First-principles data

| crystal | symmetry | functional | formation energy per atom [eV per atom] |
|---|---|---|---|
| Al4P2NSb | Pmm2 | DFT-PBE | -0.5 |
| SnWTe4 | P3m1 | r2SCAN+rVV10 | 0.1 |